Simulation summary

According to rev-vdW-DF2, a sheet of Ag1 Cl1 O4 Pb4 [P4/n] (1 layer) has a cleavage energy of 0.5 J/m^2.